DFT results

Y5Rh2O12 (C2/m, #12) | r2SCAN | compression modulus: 164 GPa
UPtGa (P-62m, #189) | MACE-MPA-0 (machine-learned potential) | compression modulus: 135 GPa
AlIn4GaP4As2 (Cm) | MACE-MPA-0 (machine-learned potential) | compression modulus: 67 GPa
Au6InSn3 (Cmc2_1, #36) | PET-OMat-S (machine-learned potential) | compression modulus: 70 GPa
La2Pd2SiAs (P-6m2, #187) | PET-OMAD-S (machine-learned potential) | compression modulus: 92 GPa
FrGaP (Immm) | PBEsol | compression modulus: 23 GPa
CsRbV2N4 (F-43m, #216) | BEEF-vdW | compression modulus: 100 GPa
ThCuAsO (P4/nmm, #129) | MACE-MPA-0 (machine-learned potential) | compression modulus: 129 GPa
Hf2PdSi2 (Immm, #71) | SevenNet-l3i5 (machine-learned potential) | compression modulus: 165 GPa
ScTi2NbC4 (Imma, #74) | PET-OMAD-S (machine-learned potential) | compression modulus: 234 GPa
Ga7N3Sb4 (R3) | PET-OMAD-S (machine-learned potential) | compression modulus: 83 GPa
Ni7PtAl4 (Pm, #6) | EAM (force field) | compression modulus: 103 GPa
ScInAl6N8 (C2/m, #12) | PET-MAD-S 1.6+D3(BJ) (machine-learned potential) | compression modulus: 248 GPa
WNi5PtCu5 (Cm, #8) | EAM (force field) (remark: doubtful: it relaxed to a cell whose proportions differ from the given one's by over 8%) | compression modulus: 164 GPa
Y2AlGaO6 (P2_1/c, #14) | MACE-MPA-0+D3(BJ) (machine-learned potential) | compression modulus: 193 GPa
BaTl2S2 (R-3m) | r2SCAN+rVV10 | compression modulus: 29 GPa
Cs2AgAuF6 (I4/mmm, #139) | SevenNet-l3i5+D3(BJ) (machine-learned potential) | compression modulus: 20 GPa
PtAg3Zn4 (P4/mmm, #123) | PET-OMat-S (machine-learned potential) (remark: doubtful: it relaxed to a cell whose proportions differ from the given one's by over 8%) | compression modulus: 99 GPa
TiV2Nb2Cr2 (C2/m, #12) | MACE-MPA-0 (machine-learned potential) | compression modulus: 167 GPa
In5AlAsP3Sb2 (Pm) | PET-OMAD-S (machine-learned potential) | compression modulus: 55 GPa
Mo2WPt6Cu3 (Cmmm, #65) | EAM (force field) | compression modulus: 195 GPa
La3PSe2 (C2/m, #12) | PBEsol | compression modulus: 77 GPa
SrCa2Zn2Si2 (R-3m, #166) | MACE-MPA-0 (machine-learned potential) | compression modulus: 37 GPa
2H-barium nickelate | PBEsol | compression modulus: 97 GPa